First-principles data

substitutional Ag on the Al site at the Σ5(310)[001] symmetric tilt grain boundary of CsCl-type NiAl, 1.29 solute atoms/nm²
functional: r2SCAN meta-GGA
closest Ag-Al approach: 2.45 angstrom
closest Ag-Ni approach: 2.60 angstrom
GB expansion along the plane normal, referenced to the clean GB: 0.02 angstrom

Ag substituting for Sc at the Σ5 (210)[001] symmetric tilt grain boundary in L12 Al3Sc, 0.89 solute atoms per nm²
functional: r2SCAN meta-GGA
closest Ag-Al approach: 2.60 angstrom
closest Ag-Sc approach: 2.91 angstrom
GB expansion along the plane normal, referenced to the clean GB: 0.00 angstrom

substitutional Ag on the Al site at the Σ5(310)[001] symmetric tilt grain boundary of CsCl-type RuAl, 3.55 solute atoms/nm²
functional: r2SCAN meta-GGA
closest Ag-Al approach: 2.41 angstrom
closest Ag-Ru approach: 2.73 angstrom
nearest-neighbour Ag–Ag spacing (minimum): 2.98 angstrom
Bader charge q_B of the Ag impurity: -0.50 e
GB expansion along the plane normal, referenced to the clean GB: 0.05 angstrom